With r2SCAN, we obtain for Al₂Ni₉Zr (P4/mmm, No. 123) a volume scaling exponent of the magnetic moment of 1.29 and an incompressibility K of 196 GPa.
With r2SCAN, we obtain for AlIr₂Fe₄Si (P-4m2, No. 115) a volume scaling exponent of the magnetic moment of 0.86 and an incompressibility K of 210 GPa.
With r2SCAN, we obtain for Fe2Ni6Cu (C2/m) a volume scaling exponent of the magnetic moment of 0.52 and an incompressibility K of 203 GPa.
With r2SCAN+rVV10, we obtain for IrBaGe (P4/nmm, No. 129) a volume scaling exponent of the magnetic moment of -1.80 and an incompressibility K of 24.3 GPa.
Calculations on Rh₃Co₃Mo₂ (Pm, No. 6) with r2SCAN yield a volume scaling exponent of the magnetic moment of 1.82 and an incompressibility K of 248 GPa.
With r2SCAN, we obtain for CoV₁₁ (Immm, No. 71) a volume scaling exponent of the magnetic moment of 17.9 and an incompressibility K of 188 GPa.
Calculations on Mn₇C₃ (Pnma, No. 62) with r2SCAN yield a volume scaling exponent of the magnetic moment of 1.53 and an incompressibility K of 110 GPa.
With r2SCAN, we obtain for Al₂Au₄Zr₃ (C2/m, No. 12) a volume scaling exponent of the magnetic moment of 5.83 and an incompressibility K of 130 GPa.